Simulation summary

Task: estimate the DFT (PBEsol) result for Ti<sub>2</sub>VMo<sub>2</sub> [R-3m].
Answer: elastic stiffness coefficient c<sub>33</sub> 279.0 GPa, elastic stiffness coefficient c<sub>44</sub> 63.70 GPa, Poisson's ratio (Hill) 0.368, longitudinal acoustic velocity (polycrystalline average) 5.828 km/s, v<sub>t</sub> (polycrystal) 2.664 km/s and θ<sub>D</sub> from the mean sound velocity 362.7 K

Q: What does DFT (PBEsol) give for a (110)-oriented HfPd<sub>2</sub>Au surface [P4/mmm] (4.8 Å film) (remark: doubtful)?
A: The electronic density of states near the Fermi level (within about 0.2 eV) is 0.455 states/eV per atom.

Q: What does r2SCAN meta-GGA give for a (10-10)-oriented YCuPb surface [P6<sub>3</sub>mc] (15.8 Å film)?
A: The electronic density of states near the Fermi level (within about 0.2 eV) is 0.359 states/eV per atom.

Q: What does r2SCAN meta-GGA give for Ga substituting for Si (next to 4 Mn and 1 Si) in MnFeSi4 [P4/mmm] (1 in 36)?
A: The electronic density of states near the Fermi level (within about 0.4 eV) is 0.311 states/eV per atom, the spin polarization ratio near the Fermi energy is -3.59 %, the total spin magnetic moment of the cell is 8.483 Bohr magnetons and the highest spin moment of any atom is 1.228 Bohr magnetons.

Task: estimate the WC result for Pb<sub>3</sub>Si<sub>3</sub>C<sub>4</sub>Ge<sub>2</sub> [Cm].
Answer: electronic density of states near the Fermi level (within about 0.4 eV) 0.255 states/eV per atom

Q: What does HISS give for a (10-10)-oriented MgY<sub>2</sub>Rh<sub>3</sub> surface [P-3m1] (8.1 Å film)?
A: The calculated band gap E<sub>g</sub> is 0.00 eV.

Q: What does DFT (PBEsol) give for cadmium on the indium site (6-fold site) in CaMg<sub>6</sub>In<sub>4</sub> [P-6m2] (1 in 12)?
A: The cell length a is 8.271 Å, the lattice parameter c is 4.557 Å, the mean distance between the dopant and its 6 nearest neighbours is 2.920 Å and the relative change in volume per atom is -0.437 %.

Q: What does WC give for NaLi<sub>5</sub>Te<sub>2</sub>F<sub>2</sub> [I4/mmm]?
A: The v<sub>t</sub> (polycrystal) is 2.893 km/s and the θ<sub>D</sub> from the mean sound velocity is 379.4 K.

Q: What does WC give for a (10-10)-oriented Rb<sub>2</sub>AgCoCl<sub>6</sub> surface [P-3m1] (5.9 Å film)?
A: The γ<sub>surf</sub> is 0.15 J/m².

Q: What does r2SCAN meta-GGA give for a (10-10)-oriented SrPtZn surface [P-62m] (6.3 Å film)?
A: The E<sub>vac</sub> − E<sub>F</sub> is 2.46 eV.

Q: What does r2SCAN+rVV10 give for Se substituting for S (site 4 of 8) in Ta2NbWS8 [P3m1] (1 in 32)?
A: The cell length a is 3.294 Å, the lattice parameter c is 24.76 Å, the mean distance between the dopant and its 3 nearest neighbours is 2.601 Å and the relative change in volume per atom is 0.562 %.

Q: What does HSE06@PBE give for the (110) surface of Ba2MgSO6 [Fm-3m] (5.5 Å film)?
A: The calculated min. direct gap is 3.147 eV.